First-principles data

GGA-PBEsol run on Ga2Te5 in C2/m finished: density ρ = 6.309 g/cm^3, average nearest-neighbor distance = 2.814 Å, unit-cell parameter a = 11.04 Å, length of lattice vector b = 7.894 Å, c = 4.898 Å, conventional unit cell angle β = 106.6 °; vs experiment: Ga2Te5 (tetragonal, I4/m): density = 5.85 g/cm³ (single crystal, directly measured density)
r²SCAN-L run on CoIn in Pm3̄m, cubic finished: average DOS within approximately ±0.2 eV of the Fermi level = 0.603 states/eV per atom, Fermi velocity averaged over the Fermi surface = 4.895 10⁵ m/s, electron spin polarization in an energy window around EF = -5.25 %, largest single-site spin moment (m_max) = 0.726 Bohr magnetons
PET-OMAD-S (machine-learned potential) run on Pb₃CdS₄ in R3̄m, rhombohedral, lattice fixed to that of Pb₃CdSe₄ finished: elastic stiffness constant C11 = 36.53 GPa, elastic stiffness constant C12 = 50.02 GPa, elastic stiffness constant C13 = 25.08 GPa, elastic stiffness constant C33 = 65.95 GPa, elastic stiffness constant C44 = 1.60 GPa
GGA-PBEsol run on Ag₂InGaS₄ in I4̄2m, tetragonal finished: calculated energy gap = 0.3 eV